Simulation summary

Task: estimate the PBEsol result for Cd<sub>5</sub>HgTe<sub>6</sub> in P31m, #157 (remark: without LO-TO splitting).
Answer: ω<sub>max</sub>(Γ) 153 cm⁻¹